First-principles data

An O atom (bonded to 2 In, 1 Ga and 1 Zn; to 1 In, 1 Ga and 1 Zn without the defect; 2.88 Å from the defect) at an O vacancy (charge 0; the missing O was bonded to 1 In, 1 Ga and 2 Zn; nearest metals Ga at 1.6 Å, In at 1.6 Å, Zn at 2.7 Å, Zn at 2.9 Å and Ga at 3.1 Å) in amorphous In-Ga-Zn oxide (In:Ga:Zn = 1:1:2) was studied in DFT (r2SCAN) (remark: not checked against measurements; a learned potential made the glass; with the core hole its sign may differ), where its O 1s binding energy shift in the initial-state approximation, relative to the O mean in the pristine film equals -0.15 eV and its O 1s binding energy shift without final-state effects, relative to the same atom in the absence of the defect equals -0.05 eV.
Within DFT (r2SCAN), an O atom (neighbours In at 2.08 Å (which has 5 O), In at 2.09 Å (5 O), In at 2.24 Å (6 O); 2.63 Å from the defect) at an O vacancy (charge +2; the missing O was bonded to 2 In and 1 Ga; nearest metals Ga at 2.1 Å, In at 2.3 Å, In at 2.4 Å, In at 3.4 Å and In at 3.6 Å) in amorphous In-Ga oxide (In:Ga = 2:1) (remark: not checked against measurements; a learned potential made the glass; without the cell's charged background, about 0.2 eV higher per unit of positive charge; with the core hole its sign may differ) is found to have an O 1s binding energy shift in the initial-state approximation, relative to the O mean in the pristine film of -0.03 eV and an O 1s binding energy shift without final-state effects, relative to the same atom in the absence of the defect of -0.62 eV.
An O atom (bonded to 2 Ga and 1 Zn; 3.00 Å from the defect) at an O vacancy with one H 2.6 Å away (charge -1; as H on metal; the missing O was bonded to 1 Ga and 3 Zn; the metals nearest to the vacant site are Ga at 1.5 Å, Zn at 1.7 Å, Zn at 1.8 Å, Zn at 3.0 Å and Ga at 3.3 Å) in amorphous In-Ga-Zn-O (In:Ga:Zn = 1:3:2) was studied in DFT (r2SCAN) (remark: not checked against measurements; a learned potential made the glass; metals trap two of the electrons, and in HSE06 such forms are almost never as stable as charge +1; without the cell's charged background, about 0.2 eV higher per unit of positive charge; with the core hole its sign may differ), where its O 1s binding energy shift in the initial-state approximation, relative to the O mean in the pristine film equals -0.50 eV and its O 1s binding energy shift without final-state effects, relative to the same atom in the absence of the defect equals 0.10 eV.
An O atom (bonded to 1 In and 2 Ga; 3.72 Å from the defect) at interstitial H (charge +1; as a hydroxyl; nearest metals Ga at 2.3 Å, Ga at 2.4 Å, In at 2.8 Å, Ga at 3.0 Å and Ga at 3.0 Å) in amorphous ternary oxide containing indium and gallium in a mole ratio of 1 to 2 was studied in DFT (r2SCAN) (remark: not checked against measurements; a learned potential made the glass; without the cell's charged background, about 0.2 eV higher per unit of positive charge; with the core hole its sign may differ), where its O 1s binding energy shift in the initial-state approximation, relative to the O mean in the pristine film equals -0.26 eV and its O 1s binding energy shift without final-state effects, relative to the same atom in the absence of the defect equals 0.01 eV.